{"formula": "Al₂Ga₂Nd", "sg": "No. 139", "xc": "r²SCAN", "C11 [GPa]": 117, "C12 [GPa]": 72.5, "C13 [GPa]": 54.7, "C33 [GPa]": 140, "C44 [GPa]": 24.7, "C66 [GPa]": 51.3}
{"formula": "C11H24BrNO2", "sg": "P-1", "xc": "r²SCAN+rVV10", "magnitude of e²qQ/h at the Br site [MHz]": 47.8, "maximum bromine nuclear quadrupole resonance (NQR) frequency [MHz]": 24.0}
{"formula": "BiHg₂KRbSb", "sg": "No. 156", "xc": "HSE", "theoretical energy band gap [eV]": 0.00}
{"formula": "MnHf₅Sb₂", "sg": "No. 140", "xc": "r²SCAN", "mean Hf Bader volume [Å³]": 17.4, "mean Mn Bader volume [Å³]": 19.6, "mean Sb Bader volume [Å³]": 29.5}
{"formula": "Ca2YbSbO6", "sg": "Pc", "xc": "r²SCAN", "m_h* (⊥ bc plane) [m₀]": 10, "hole effective mass along the b axis [m₀]": 13, "hole effective mass along c [m₀]": 16}
{"formula": "Mg5FeCl12", "sg": "C2/m", "xc": "r²SCAN+U+rVV10", "in-plane hole mass [m₀]": 7.2, "hole DOS effective mass [m₀]": 5.4, "effective density of states at the valence band edge at 300 K [per cm³]": 3.1e+20, "energy separation to the next valence band of the same spin [eV]": 1.07, "energy distance to the opposite-spin VBM [eV]": 0.71}
{"formula": "ordered Ga₀.₅Al₀.₅Bi", "sg": "No. 122", "xc": "r²SCAN+rVV10", "interband contribution to ε_2 at 3 eV": 14, "interband contribution to ε_2 at 5 eV": 11}
{"formula": "IrGd₆I₁₀", "sg": "No. 2", "case": "Ir-193 Moessbauer spectrometry", "xc": "r²SCAN+rVV10", "δ(Ir) relative to metallic Ir [mm/s]": 3.48}
{"formula": "C₂₀H₁₄MnO₁₀", "sg": "No. 2", "xc": "r²SCAN+rVV10 shifted to the HSE06 gap", "static index of refraction (electronic only)": 1.82, "ε_inf": 3.31, "n at 589 nm": 1.89, "optical birefringence (λ → ∞)": 0.553, "birefringence at 589 nm": 0.658, "threshold energy for direct absorption of 1 per micrometer [eV]": 2.40}
{"formula": "GaPd₅Se", "sg": "No. 123", "xc": "r²SCAN", "E_form [eV/atom]": -0.39}
{"formula": "C19H16N2O", "sg": "P-1", "xc": "r²SCAN+rVV10", "principal EFG component V_zz at the O site [×10²¹ V/m²]": -15.5, "O quadrupolar asymmetry parameter η_Q": 0.10, "magnitude of e²qQ/h at the O site [MHz]": 9.61, "maximum oxygen nuclear quadrupole resonance (NQR) frequency [MHz]": 2.88}
{"formula": "NiBiF₅", "sg": "No. 15", "xc": "r²SCAN+U", "electron band mass [m₀]": 3.00}
{"formula": "YSeS", "sg": "No. 71", "xc": "r²SCAN", "hole eff. mass (a direction) [m₀]": 0.69, "hole effective mass along the b axis [m₀]": 1.2, "hole effective mass along c [m₀]": 17}
{"formula": "La4PdO7", "sg": "C2/m", "xc": "r²SCAN", "hole effective mass along the b axis [m₀]": 0.94, "hole effective mass along c [m₀]": 4.5}
{"formula": "UCuLiS₃", "sg": "No. 63", "xc": "r²SCAN", "E_form [eV/atom]": -1.36}
{"formula": "CrTl₃Na₃O₈", "sg": "No. 166", "xc": "HSE", "theoretical energy band gap [eV]": 1.69}
{"formula": "TaFeCo", "sg": "Imma", "xc": "r²SCAN", "interband contribution to ε_2 at 3 eV": 18, "interband contribution to ε_2 at 5 eV": 9.5}
{"formula": "Na₆O₅AsI", "sg": "No. 216", "xc": "r²SCAN", "E_form [eV/atom]": -1.70}
{"formula": "NaSrPd4", "sg": "F-43m", "xc": "r²SCAN", "average Na Bader charge [e]": 0.80, "average Sr Bader charge [e]": 1.36, "average Pd Bader charge [e]": -0.54}
{"formula": "NaCmTe₂", "sg": "No. 166", "xc": "r²SCAN+rVV10", "mean Na Bader volume [Å³]": 10.1, "average Bader volume of Cm [Å³]": 22.0, "mean Te Bader volume [Å³]": 48.2}
{"formula": "ScZnGe2", "sg": "I4/mmm", "xc": "r²SCAN", "mean atomic volume [Å3/atom]": 17.2}
{"formula": "In₃Se", "sg": "No. 74", "xc": "r²SCAN+rVV10", "average In Bader charge [e]": 0.31, "average Se Bader charge [e]": -0.92}
{"formula": "Ti5Ir4Ga", "sg": "P4/mmm", "xc": "r²SCAN", "reflectance trough wavelength [nm]": 600, "reflectance at the local minimum of the reflection spectrum [%]": 45}
{"formula": "PdFeZr₂Sb₂", "sg": "No. 122", "xc": "r²SCAN", "per-atom electron population of the occupied Zr(4d) states": 3.1, "DOS-weighted average of E − E_VBM over occupied Zr 4d states [eV]": -2.13, "per-atom electron population of the occupied Fe(3d) states": 7.1, "DOS-weighted average of E − E_VBM over occupied Fe 3d states [eV]": -0.99, "per-atom electron population of the occupied Pd(4d) states": 9.2, "DOS-weighted average of E − E_VBM over occupied Pd 4d states [eV]": -4.16}